Computed values

1. zinc-blende AlAs in F-43m, lithium at the aluminum position (LiAl), site fraction 1/16: r²SCANh (remark: doubtful) total spin moment m_s of the cell 0.249 Bohr magnetons, maximum local spin moment 0.020 Bohr magnetons
2. PbVAsO6 in P312, neutral interstitial lithium (Li(i)), 27-site supercell: LDA+U total spin moment m_s of the cell 0.998 Bohr magnetons, maximum local spin moment 0.369 Bohr magnetons
3. ordered Ga0.875Al0.125As in R3, silicon at the gallium position (SiGa) (site 3 of 3), site fraction 1/14: vdW-DF-cx (remark: doubtful: the moment doesn't fit the electron count, so bands are partly filled on this k-mesh) total spin moment m_s of the cell 0.848 Bohr magnetons, maximum local spin moment 0.152 Bohr magnetons
4. stannite-type Ag2ZnSnS4, ruthenium at the silver position (RuAg), site fraction 1/10: r²SCAN total spin moment m_s of the cell 3.006 Bohr magnetons, maximum local spin moment 1.986 Bohr magnetons
5. Cd5ZnSe5Te in Pmm2, indium at the cadmium position (InCd) (site 5 of 5), site fraction 1/10: r²SCAN+D4 (remark: doubtful) total spin moment m_s of the cell 0.107 Bohr magnetons, maximum local spin moment 0.026 Bohr magnetons
6. Fr2KNiF6 in I4/mmm, neutral interstitial hydrogen (H(i)), 30-site supercell: r²SCAN total spin moment m_s of the cell 8 Bohr magnetons, maximum local spin moment 2.144 Bohr magnetons
7. RhPCl2, silicon at the phosphorus position (SiP) in a sheet, site fraction 1/9: HSE total spin moment m_s of the cell 1 Bohr magnetons
8. CuBS2 in I-42d, selenium at the copper position (SeCu), site fraction 1/8: GGA-PBEsol (remark: doubtful) total spin moment m_s of the cell 0.333 Bohr magnetons, maximum local spin moment 0.108 Bohr magnetons
9. PbBrI in R-3m, tellurium at the iodine position (TeI), site fraction 1/8: DFT-LDA (remark: doubtful: the moment doesn't fit the electron count, so bands are partly filled on this k-mesh) total spin moment m_s of the cell 0.788 Bohr magnetons, maximum local spin moment 0.177 Bohr magnetons
10. MgCN2 in R-3m, Er substituting for Mg, 1 in 16: GGA-PBEsol (remark: doubtful) total spin moment m_s of the cell 2.159 Bohr magnetons, maximum local spin moment 2.201 Bohr magnetons
11. SbSe2, bismuth at the selenium position (BiSe) (3-fold site) in a sheet, site fraction 1/48: HSE total spin moment m_s of the cell 1 Bohr magnetons, maximum local spin moment 0.243 Bohr magnetons
12. Sr2AlNbO6 in Fm-3m, Zn substituting for Al, 1 in 4: GGA-PBEsol (remark: doubtful) total spin moment m_s of the cell 0.998 Bohr magnetons
13. ordered Sc0.125In0.125Al0.75N in P3m1, neutral missing nitrogen atom (VN) (site 1 of 8), 64-site supercell: GGA-PBEsol (remark: doubtful) total spin moment m_s of the cell 0.250 Bohr magnetons, maximum local spin moment 0.021 Bohr magnetons
14. LiTiNO in Pmmn, neutral missing oxygen atom (VO), 32-site supercell: MS-PBEl (remark: doubtful: the moment doesn't fit the electron count, so bands are partly filled on this k-mesh) total spin moment m_s of the cell 0.756 Bohr magnetons, maximum local spin moment 0.084 Bohr magnetons
15. RbReO4 in I41/a, molybdenum at the rhenium position (MoRe), site fraction 1/8: r²SCAN total spin moment m_s of the cell 1 Bohr magnetons, maximum local spin moment 0.225 Bohr magnetons
16. Ca2PbI6 in P-31m, neutral H interstitial, 27-atom cell: DFT-LDA total spin moment m_s of the cell 1 Bohr magnetons, maximum local spin moment 0.203 Bohr magnetons
17. Na3LiWO5 in P-1, neutral W-on-Na antisite (site 2 of 3), 40-atom cell: GGA-PBEsol total spin moment m_s of the cell 0.999 Bohr magnetons
18. Ni7Ag2 in P-31m, neutral missing nickel atom (VNi) (next to 6 Ag and 6 Ni), 27-site supercell: r²SCAN (remark: doubtful) total spin moment m_s of the cell 12.63 Bohr magnetons
19. BaGa4O7 in C2/c, nitrogen at the oxygen position (NO) (site 3 of 4), site fraction 1/14: GAM total spin moment m_s of the cell 0.999 Bohr magnetons, maximum local spin moment 0.617 Bohr magnetons
20. BaCF in C2/m, B substituting for C, 1 in 8: GGA-PBEsol (remark: doubtful: the cell isn't fully relaxed) total spin moment m_s of the cell 1 Bohr magnetons, maximum local spin moment 0.173 Bohr magnetons
21. SmC3O6H3 in R3m, neutral oxygen self-interstitial (O(i)), 26-site supercell: HSE total spin moment m_s of the cell 10 Bohr magnetons, maximum local spin moment 4.896 Bohr magnetons
22. Mg2Zn5O7 in Imm2, copper at the zinc position (CuZn) (site 1 of 3), site fraction 1/10: WC total spin moment m_s of the cell 1 Bohr magnetons, maximum local spin moment 0.546 Bohr magnetons
23. TaS2 in R-3m, manganese at the tantalum position (MnTa), site fraction 1/8: r²SCAN (remark: doubtful) total spin moment m_s of the cell 4.502 Bohr magnetons
24. Rb3TaS2Se2 in Fmm2, As substituting for S, 12.5% As: r²SCAN total spin moment m_s of the cell 1 Bohr magnetons, maximum local spin moment 0.377 Bohr magnetons